First-principles data

formula; space group; method; result
zirconium titanium silicide (ZrTiSi4); C2/m, No. 12; hybrid DFT (HSE06); calculated band gap 0.0 eV
Zn7Se6Te; Imm2; DFT (PBEsol); electron effective mass 0.09 m_e
La2STeH2; P-3m1; mBEEF; volume 20 Å³/atom
hafnium tin antimonide (Hf2SnSb3); P-4m2, No. 115; DFT (r2SCAN); "density of states within about 0.2 eV of the Fermi level 0.338 states/eV per atom; Drude plasma energy (mean over directions) 3.637 eV; Drude plasma energy (in the basal plane) 4.170 eV; Drude plasma energy (along c) 2.217 eV; resistivity times mean free path, ρλ (mean over directions) 25.20 10⁻¹⁶ Ω m²; resistivity times mean free path, ρλ (in the basal plane) 20.08 10⁻¹⁶ Ω m²"